## bixbyite In2O3 (space group Ia-3), Ni on In's site, on the In site with 6 O neighbours at a mean 2.18 Å, net spin 1 μB at charge 0 and 2 μB at charge -1
DD-r²SCAN results
generalized coordinate change ΔQ, charge states 0/-1: 2.28 amu^½ Å
maximum ionic displacement between the 0 and -1 charge states: 0.20 Å

## D022 titanium trialuminide, r2SCAN-relaxed structure
r²SCAN + Boltzmann transport with a constant relaxation time results
remark: this method missed its lab check on Hall coefficients for a constant mean free path; a component's sign depends on the scattering that is assumed
weak-field ordinary Hall coefficient at 295 K with the magnetic field along the a axis: -0.247 ×10⁻¹⁰ m³/C
295 K low-field ordinary Hall coefficient (B along c, electrons negative, holes positive): 1.40 ×10⁻¹⁰ m³/C
low-field ordinary Hall constant at 295 K, averaged over field directions (positive if hole-like): 0.300 ×10⁻¹⁰ m³/C

## hydroxylated monoclinic HfO2(-111), with 2.3 terminal OH and 2.3 bridging OH per nm², C atom (in C4H12NSi; bonded to 3 H and Si; one of 2 alike) of the adsorbed product of the step O-H* + SiMe2(NMe2)2 → O-SiMe2(NMe2)* + HNMe2, coverage 0.76 per nm²
HSE06 ΔSCF on r²SCAN+rVV10 geometries results
remark: not checked against measurements; the product may have lower forms
C 1s core-level binding energy minus that of C bonded to 3 H and one Si in SiMe2(NMe2)2(g): -0.22 eV

## Y2Ni2In (space group Cmmm), r2SCAN structure, axes c < a < b
r²SCAN results
⟨v$_F$⟩: 5.60 ×10⁵ m/s

## a-Si$_3$N$_4$ slab terminated by NH$_2$ (4.3 nm⁻²) and NH (4.3 nm⁻²), RuO4 adsorbed on a full inhibitor layer of octylphosphonic acid (bound by OctPO3H2 + NH2* → PC8H18O3* + NH3; 4.3 per nm²), simulation cell cross-section 1.16 nm²
r²SCAN+rVV10 results
remark: not checked against measurements; one patch of a glass that a learned potential made; the slab has a lower form
energy of molecular adsorption, with negative values meaning bound: -0.47 eV

## the aqueous reaction H2O2 + Hf(OH)3(NHHf(OH)3) → Hf(OH)3(OOH) + Hf(OH)3(NH2), undissociated molecules at 1 mol/L in pure water, no explicit solvent
DLPNO-CCSD(T)/CBS//B3LYP-D4 plus ωB97M-V/SMD solvation results
remark: checked against only a few measurements
G(products) − G(reactants) at 25 °C: -73.4 kJ mol⁻¹

## dissociation of adsorbed CH$_2$NCH into adsorbed CHNCH and H on the Al/Ir-terminated IrAl(110) surface
rev-vdW-DF2 results
remark: not checked against measurements
Δ$_r$E for separately adsorbed species: -0.34 eV

## TiN(100) (bare) vs. a-Si$_3$N$_4$ (NH$_2$: 4.3 nm⁻², NH: 4.3 nm⁻²), initial uptake of tricarbonyl(trimethylenemethane)ruthenium after the inhibitor benzenethiol (100 Pa; a full layer wherever it stays), precursor partial pressure 10 Pa
transition-state theory on rev-vdW-DF2//r²SCAN+rVV10 (no better than guessing on published processes) results
remark: this method missed its lab check on sticking probabilities; first steps on ideal surfaces, not a film's selectivity; one patch of a glass that a learned potential made; the limits are for a further step that takes 1 s or no time; the slab has a lower form; this approach missed its lab check on selectivity; uptake on TiN(100) is rough
lower-bound estimate of the decadic logarithm of the uptake-rate ratio of TiN(100) to Si$_3$N$_4$ at 150 °C: -9.8
lower-bound estimate of the decadic logarithm of the uptake-rate ratio of TiN(100) to Si$_3$N$_4$ at 250 °C: -8.3
lower-bound estimate of the decadic logarithm of the uptake-rate ratio of TiN(100) to Si$_3$N$_4$ at 350 °C: -7.3
upper-bound log10 uptake-rate ratio TiN(100)/Si$_3$N$_4$ at 150 °C: -0.7
upper-bound log10 uptake-rate ratio TiN(100)/Si$_3$N$_4$ at 250 °C: 0.4
upper-bound log10 uptake-rate ratio TiN(100)/Si$_3$N$_4$ at 350 °C: 0.0

## B-doped zinc-blende GaN (2.08% of cations replaced), fully relaxed Ga$_{47}$BN$_{48}$ supercell, one special quasi-random structure
LDA results
remark: not checked against measurements
lattice parameter a: 4.438 Å

## S + Co system (two neutral atoms in free space), head-on approach along the lowest potential curve found, at the stated c.m. energy
scalar-relativistic ωB97M-V results
remark: not checked against measurements
apsis of the collision at 1000 eV: 0.4704 Å
apsis of the collision at 3000 eV: 0.3152 Å

## one added water molecule (whole or as two hydroxyls) in amorphous In-Ga-Zn oxide (In:Ga:Zn = 2:1:1), mean over sites beside voids, Fermi level at the conduction band minimum, against water vapour
HSE06 (relaxed in HSE06) results
remark: a learned potential made the glass; not checked against measurements, and a related check on crystals missed; without dispersion
formation energy (charge 0, as a whole molecule): -0.37 eV

## Al(111) with Ta in a quarter of its top layer
r²SCAN+rVV10 results
remark: the added element's arrangement is assumed
d-band center of surface-layer Ta relative to the Fermi level: 0.43 eV

## bare Mo(110), reaction MoCp2H2 → C10H11Mo* + H* (by C-H scission; MoCp2H2 = bis(cyclopentadienyl)dihydridomolybdenum), 1.12 nm² cell
RPBE//r²SCAN+rVV10 results
remark: not checked against measurements
ΔE$_r$ for forming the adsorbed products from the non-interacting reactants: -1.27 eV

## normal Si-Si bond near the interface between Si(001) and Si$_4$O$_5$N$_2$, 0.1 Å into the amorphous Si4O5N2 from interface 2, total charge +1, reaction: Si-H-Si → Si-Si + H on a nearby anion
r²SCAN + transition-state theory with a kT/h prefactor results
remark: one path at one site in one model; an end point may not be fully relaxed; more than one step, with one saddle converged; the products have a lower arrangement; not checked against measurements
base-10 logarithm of the reverse rate constant (s⁻¹) including zero-point energy at 125 °C: 4.1
base-10 logarithm of the reverse rate constant (s⁻¹) including zero-point energy at 400 °C: 7.9

## V_O in amorphous Ga-Zn-O (Ga:Zn = 1:2 at. ratio), mean across sites, E$_F$ at CBM, reservoir ½O$_2$
HSE results
remark: a learned potential made the glass; not checked against measurements
formation energy of the defect in the +2 charge state: 4.20 eV
formation energy of the defect in the 0 charge state: 3.67 eV

## tetragonal tungsten silicide (space group I4/mmm), [100](011) slip, glide-plane interlayer distance 1.00 Å, stretched 3% perpendicular to the slip plane, enthalpy at that constant normal stress
RPBE on r²SCAN geometries results
remark: not checked against measurements
γ$_{usf}$ with in-plane atomic positions held fixed and relaxation along the plane normal: 1307 mJ/m²

## a free-standing (0001) film of 10 cation layers cut from wurtzite (P63mc) GaN, bare
r²SCAN+rVV10 results
remark: not checked against measurements; the relaxation didn't fully converge
mean nearest-neighbor cation–anion distance in cation layer 1 from the polarization's positive face: 1.947 Å
mean nearest-neighbor cation–anion distance in cation layer 2 from the polarization's positive face: 1.951 Å
mean nearest-neighbor cation–anion distance in cation layer 3 from the polarization's positive face: 1.947 Å
mean nearest-neighbor cation–anion distance in cation layer 4 from the polarization's positive face: 1.947 Å
mean nearest-neighbor cation–anion distance in cation layer 5 from the polarization's positive face: 1.946 Å
mean nearest-neighbor cation–anion distance in cation layer 6 from the polarization's positive face: 1.946 Å

## a-SiO$_2$ (normal density, bond-switching model), one triplet O2 molecule, diffusion bottleneck in a single cell, Si7O7 ring, centred 2.46 Å from the closest atom of the pristine glass, closest O···O contact 2.52 Å
r²SCAN+rVV10 results
remark: the glass is a bond-switching model; the search can miss sites where the gas takes an electron or reacts
jump length across the barrier: 4.7 Å
maximum net displacement of a glass atom in the jump over the barrier: 0.2 Å
E$_{TS}$ − E(shallower site) for that single hop at coarser settings: 0.32 eV
hopping barrier for that one jump from its deeper minimum, using coarser settings: 0.32 eV

## the gas-phase reaction TaCl5 + H2S → TaCl4(SH) + HCl
CCSD(T)//PBE0-D3(BJ) results
remark: not checked against measurements; the barrier from the reactants' complex may be much higher
ΔH‡ (298 K), one step, relative to separated reactants: 28.0 kJ mol⁻¹

## cubic elemental ruthenium (space group Fm$\bar{3}$m), N interstitial at the (111) coherent twin boundary
RPBE on r²SCAN geometries results
remark: not checked against measurements
E$_{seg}$ at the most favorable fault site, negative for attraction to the fault: 0.805 eV
E$_{seg}$ at the most stable site near the fault, negative for binding: 0.052 eV

## reaction Pt(CH3)2(cod)(g) + SiH3CH3(g) → PtSi(s) + 11/2 C2H2(g) + 13/2 H2(g), cod: 1,5-cyclooctadiene
ωB97M(2) with measured sublimation enthalpies and rev-vdW-DF2's formation energy of the solid results
remark: the same calculation in ωB97M-V missed its lab check
heat of reaction at 298 K (ΔH): 11.40 eV

## gas-phase reaction InH2(NHtBu) → InH + tBuNH2
transition-state theory on CCSD(T)//PBE0-D3(BJ) results
remark: not checked against measurements
log10 of the first-order rate coefficient at the high-pressure limit, in s⁻¹, at 200 °C: -7.7
log10 of the first-order rate coefficient at the high-pressure limit, in s⁻¹, at 300 °C: -4.0
log10 of the first-order rate coefficient at the high-pressure limit, in s⁻¹, at 400 °C: -1.4

## the aqueous cleavage of the Si-O bond of SiF3-OSiH3 (a cluster model of SiO2) by OH⁻ with N(CH3)4⁺, 3 further explicit waters, etchant at 1 mol/L, its parts already together, an alternative to the lowest path found, associative path
ωB97M-V/C-PCM//B3LYP-D4 results
remark: this method missed its lab check; rough, as a constrained structure stands in for a saddle
ΔG‡(25 °C, largest rise from reactants or any earlier minimum): 80.7 kJ mol⁻¹

## bare Ir(111), reaction HfCl4 → HfCl3* + Cl*, 1.02 nm² cell
optB88-vdW//r²SCAN+rVV10 results
remark: not checked against measurements
ΔE$_r$ for forming the adsorbed products from the non-interacting reactants: -1.35 eV